Simulation summary

Task: estimate the detailed balance with unit sticking on r2SCAN+rVV10//rev-vdW-DF2 result for MoOBr2/β-Mo2N(001) (mixed Mo/N termination) (remark: the same calculation in rev-vdW-DF2 missed its lab check on binding energies; some starts fell apart, so it may be short-lived).
Answer: desorption rate constant at 200 °C, log10(k/s⁻¹) -33.9, desorption rate constant at 300 °C, log10(k/s⁻¹) -24.7 and desorption rate constant at 400 °C, log10(k/s⁻¹) -18.3

Task: estimate the detailed balance with unit sticking on optB88-vdW//rev-vdW-DF2 result for adsorbed Al(CH3)Cl2 on Al-terminated Al3Ti(110) (remark: the same calculation in rev-vdW-DF2 missed its lab check on binding energies).
Answer: desorption rate constant at 200 °C, log10(k/s⁻¹) -1.0, desorption rate constant at 300 °C, log10(k/s⁻¹) 2.1 and desorption rate constant at 400 °C, log10(k/s⁻¹) 4.2

Task: estimate the detailed balance with unit sticking on rev-vdW-DF2 result for BH2F adsorbed on W(110) (remark: this method missed its lab check on binding energies).
Answer: desorption rate constant at 200 °C, log10(k/s⁻¹) -6.4, desorption rate constant at 300 °C, log10(k/s⁻¹) -2.3 and desorption rate constant at 400 °C, log10(k/s⁻¹) 0.5

Task: estimate the detailed balance with unit sticking on RPBE//rev-vdW-DF2 result for Al(CH3)F2(ads) on Rh(211) (remark: the same calculation in rev-vdW-DF2 missed its lab check on binding energies; some starts fell apart, so it may be short-lived).
Answer: desorption rate constant at 200 °C, log10(k/s⁻¹) 6.5, desorption rate constant at 300 °C, log10(k/s⁻¹) 8.3 and desorption rate constant at 400 °C, log10(k/s⁻¹) 9.5

Q: What does detailed balance with unit sticking on optB88-vdW//rev-vdW-DF2 give for Si-terminated PtSi(011) slab (axes b < a < c) carrying adsorbed SiHF3 (remark: the same calculation in rev-vdW-DF2 missed its lab check on binding energies)?
A: The desorption rate constant at 200 °C, log10(k/s⁻¹) is 12.5, the desorption rate constant at 300 °C, log10(k/s⁻¹) is 12.8 and the desorption rate constant at 400 °C, log10(k/s⁻¹) is 13.0.

Q: What does detailed balance with unit sticking on rev-vdW-DF2 give for CH3CH(CH3)OH(ads) on Cu(111) (remark: this method missed its lab check on binding energies)?
A: The desorption rate constant at 200 °C, log10(k/s⁻¹) is 11.0, the desorption rate constant at 300 °C, log10(k/s⁻¹) is 11.8 and the desorption rate constant at 400 °C, log10(k/s⁻¹) is 12.4.

Task: estimate the detailed balance with unit sticking on rev-vdW-DF2 result for Al(CH2CHCH2)(C2H5)2 adsorbed on Al/Rh-terminated RhAl(110) (remark: this method missed its lab check on binding energies).
Answer: desorption rate constant at 200 °C, log10(k/s⁻¹) -4.9, desorption rate constant at 300 °C, log10(k/s⁻¹) -0.6 and desorption rate constant at 400 °C, log10(k/s⁻¹) 2.3

Q: What does detailed balance with unit sticking on RPBE//rev-vdW-DF2 give for RuCl3 adsorbed at the Ru/Si-terminated (110) face of CsCl-type RuSi (remark: the same calculation in rev-vdW-DF2 missed its lab check on binding energies)?
A: The desorption rate constant at 200 °C, log10(k/s⁻¹) is -9.5, the desorption rate constant at 300 °C, log10(k/s⁻¹) is -4.5 and the desorption rate constant at 400 °C, log10(k/s⁻¹) is -1.0.

Q: What does detailed balance with unit sticking on RPBE//rev-vdW-DF2 give for CH2CNH adsorbed on Ni/Si-terminated NiSi(111) (remark: the same calculation in rev-vdW-DF2 missed its lab check on binding energies)?
A: The desorption rate constant at 200 °C, log10(k/s⁻¹) is 1.3, the desorption rate constant at 300 °C, log10(k/s⁻¹) is 4.3 and the desorption rate constant at 400 °C, log10(k/s⁻¹) is 6.4.

Task: estimate the detailed balance with unit sticking on r2SCAN+rVV10//rev-vdW-DF2 result for cyclo[CH(SiCl3)CHCHCHCH] adsorbed on Si-terminated IrSi(011) (axes b < a < c) (remark: the same calculation in rev-vdW-DF2 missed its lab check on binding energies).
Answer: desorption rate constant at 200 °C, log10(k/s⁻¹) -3.5, desorption rate constant at 300 °C, log10(k/s⁻¹) 0.5 and desorption rate constant at 400 °C, log10(k/s⁻¹) 3.2

Task: estimate the detailed balance with unit sticking on RPBE//rev-vdW-DF2 result for SiH3OH(ads) on Mo(321) (remark: the same calculation in rev-vdW-DF2 missed its lab check on binding energies; some starts fell apart, so it may be short-lived).
Answer: desorption rate constant at 200 °C, log10(k/s⁻¹) 0.4, desorption rate constant at 300 °C, log10(k/s⁻¹) 3.4 and desorption rate constant at 400 °C, log10(k/s⁻¹) 5.5

Task: estimate the detailed balance with unit sticking on optB88-vdW//rev-vdW-DF2 result for adsorbed HCN on silicon-terminated MoSi2(10-11) (hexagonal polymorph) (remark: the same calculation in rev-vdW-DF2 missed its lab check on binding energies).
Answer: desorption rate constant at 200 °C, log10(k/s⁻¹) -3.3, desorption rate constant at 300 °C, log10(k/s⁻¹) 0.3 and desorption rate constant at 400 °C, log10(k/s⁻¹) 2.9

Q: What does detailed balance with unit sticking on r2SCAN+rVV10//rev-vdW-DF2 give for CH3CH2I(ads) on Ru(0001) (remark: the same calculation in rev-vdW-DF2 missed its lab check on binding energies)?
A: The desorption rate constant at 200 °C, log10(k/s⁻¹) is -0.8, the desorption rate constant at 300 °C, log10(k/s⁻¹) is 2.1 and the desorption rate constant at 400 °C, log10(k/s⁻¹) is 4.1.

Q: What does detailed balance with unit sticking on rev-vdW-DF2 give for WOF4(ads) on Si-terminated WSi2(112), tetragonal phase (remark: this method missed its lab check on binding energies)?
A: The desorption rate constant at 200 °C, log10(k/s⁻¹) is 10.9, the desorption rate constant at 300 °C, log10(k/s⁻¹) is 11.7 and the desorption rate constant at 400 °C, log10(k/s⁻¹) is 12.3.

Q: What does detailed balance with unit sticking on r2SCAN+rVV10//rev-vdW-DF2 give for CH3CH2I(ads) on Ni(111) (remark: the same calculation in rev-vdW-DF2 missed its lab check on binding energies)?
A: The desorption rate constant at 200 °C, log10(k/s⁻¹) is 4.0, the desorption rate constant at 300 °C, log10(k/s⁻¹) is 6.1 and the desorption rate constant at 400 °C, log10(k/s⁻¹) is 7.5.

Q: What does detailed balance with unit sticking on optB88-vdW//rev-vdW-DF2 give for adsorbed Al(CH3CH(CH2)CH3)F2 on the Al-terminated (110) facet of Al3Ta (remark: the same calculation in rev-vdW-DF2 missed its lab check on binding energies)?
A: The desorption rate constant at 200 °C, log10(k/s⁻¹) is -5.7, the desorption rate constant at 300 °C, log10(k/s⁻¹) is -1.5 and the desorption rate constant at 400 °C, log10(k/s⁻¹) is 1.4.